Within r2SCAN+rVV10, a shorted capacitor of polar (Pca21) ZrO2 (001) between Co-ended CoSi2(001) electrodes (8 cation planes thick, fluorite-type CoSi2 strained to fit the film, abrupt single-domain model, polarization counted from cubic fluorite, polarized from bottom to top, with one O moved from the film's outermost layer into the electrode at the bottom interface, one per 53 Å², neutral cell) (remark: not checked against measurements) is found to have a number of electrons accepted from the defect by the atoms of the bottom electrode itself, from Bader charge analysis of -0.93, a defect-to-top-electrode electron transfer (Bader, electrode atoms only) of 0.23, a Bader charge on the moved O atom of -1.55 e and an insertion depth of the moved O relative to the first metal plane of the electrode of 1.11 Å.